First-principles data

* V_O + 2 H near the amorphous HfO2/amorphous SiO2 interface, model 2, 0.3 Å deep in a-HfO2, measured from interface 1: HSE06 (remark: one site in one model; includes a wider rearrangement of the stack; its depth differs with its charge; this method missed its lab check) +2/0 CTL referenced to the VBM of amorphous HfO2 3.27 eV
* O vacancy near the amorphous HfO2/amorphous Al2O3 interface, 5.0 Å deep in a-Al2O3, measured from interface 1: r²SCAN (remark: one site in one model; a metastable level in HSE06; includes a wider rearrangement of the stack; an unsure charge correction; the same calculation in HSE06 missed its lab check) +1/0 CTL referenced to the VBM of amorphous HfO2 2.49 eV